Simulation summary

bare Ru(0001) surface, band of the antisymmetric C-H stretch of CH2 bonded to C and Zn (mixed with the antisymmetric C-H stretch of CH3 bonded to C; one mode per cell) at the reacting site after the step ZnEt2 → ZnEt* + Et*, 1.0 nm² supercell; PBEsol (remark: the product may have lower forms); mean internuclear distance r of the bonds taking part in the stretch 1.105 Å
polar Pca2₁ phase of Hf0.5Zr0.5O2 with 6.25 cat.% Ca and compensating vacancies on 3.12% of O sites, (111) thin film, in-plane biaxial strain 0%, one Hf15Zr15Ca2O62 quasirandom supercell, homogeneous ferroelectric switching with the path passing through the tetragonal polymorph; PBEsol (remark: not checked against measurements; the tetragonal structure is distorted); switching barrier Eb 44.5 meV per formula unit; relative energy of the reversed state (initial state = 0, dopants not redistributed) 36.8 meV per formula unit; ½ΔP on switching, c-axis component 44.6 μC/cm²
a-SiO2 (4.1 OH/nm²), band of the bend of OH bonded to Si (mixed with the motion of the slab's own bonds; Si-O stretch of OH bonded to Si; the 2nd highest in wavenumber of 3 such; one mode per cell) at the reacting site before the step O-H* + SiMe2(NMe2)2 → O-SiMe(NMe2)2* + CH4, 1.5 nm² supercell; r²SCAN+rVV10 (remark: one small patch, and a learned potential made the glass; less sure, as it couples to atoms that were held); fraction of the band's vibrational character from the assigned motion 59 %
a shorted capacitor of polar (Pca21) Hf0.5Zr0.5O2 (111) between Ir(111) electrodes, 6 cation planes thick, ordered alloy, fcc Ir strained to fit the film, abrupt single-domain model, polarization counted from cubic fluorite, with 1 O added for each outermost cation at its top interface, polarized away from the top interface; TASK on r²SCAN+rVV10 geometries (remark: the same calculation in HSE06 missed its lab check); electron SBH at the interface on the tail side of the polarization vector 3.91 eV; EC − EF at the interface that the polarisation points towards 2.79 eV; Schottky barrier for holes ΦBp (P away from the contact) 1.34 eV; hole Schottky barrier height with polarization pointing toward the interface 2.46 eV
Ni(CO)* → Ni* + CO* on the Al-terminated (10-11) surface of Ni2Al3; harmonic transition-state theory on RPBE//rev-vdW-DF2; log10 k_fwd (s⁻¹) at 200 °C 3.0; log10 k_fwd (s⁻¹) at 300 °C 4.7; log10 k_fwd (s⁻¹) at 400 °C 5.9; log10(k_rev/s⁻¹) at 300 °C, per site at unit coverages 12.9
Mo at the Σ3(112)[1-10] symmetric tilt GB in fcc Rh, substitutional solute on the Rh site, 2.83 atoms nm⁻²; PBEsol + Landauer transport (remark: the same calculation in r2SCAN missed its lab check on pure metals' clean boundaries; the solute hardly binds there; the solute's site lies off the boundary plane; may not be converged); increase in resistance-area product over the clean boundary 0.066 fΩ m²; area-specific resistance 0.451 fΩ m²; average reflection probability R 50.9 %; Landauer G/A 1.128 ×10¹⁵ S/m²
θ-Al2O3 [C2/m], N on O's site next to a vacancy of Al, charge +1, spin 1/2, on the Al site with 4 O at a mean 1.77 Å and the O site with 3 Al at a mean 1.83 Å, about C1 symmetry, nucleus: N with 1 O at 1.20 Å, part of the defect and with the most spin; HSE06; p-projected spin magnetization within the atom's PAW sphere 0.534 electrons
amorphous In-Ga-Zn oxide (In:Ga:Zn = 2:1:1), In atom (bonded to 5 O; 3.48 Å from the defect) at an O vacancy (charge +2; the missing O was bonded to 2 In, 1 Ga and 1 Zn; nearest metals In at 2.1 Å, Ga at 2.4 Å, In at 2.7 Å, Zn at 2.7 Å and In at 3.5 Å); HSE06 on r²SCAN geometries (remark: such values missed their lab check, which had only other elements; a learned potential made the glass); nuclear quadrupole interaction constant C_Q(¹¹⁵In) -335 MHz